{"compound": "amorphous SiO2 after drying, with exposed, strained Si and a free OH coverage of 1.4 per nm²", "system": "reaction GeCl4 → GeCl3* + Cl*, 1.45 nm² slab cell, gas phase at 10 Pa", "method": "transition-state theory on HSE06-D3(BJ)//r2SCAN+rVV10", "remark": "r2SCAN+rVV10 missed its lab check on sticking probabilities; one patch of a glass that a learned potential made; the product can fall back, so it assumes a further step that takes 1 s; the slab has a lower form; with estimated vibrations", "log10 of the net rate per site in s⁻¹ at 150 °C, ignoring competing reactions": -1.3, "log10 of the net rate per site in s⁻¹ at 250 °C, ignoring competing reactions": -3.5, "log10 of the net rate per site in s⁻¹ at 350 °C, ignoring competing reactions": -5.0, "log10 of the net rate per site in s⁻¹ at 450 °C, ignoring competing reactions": -6.0}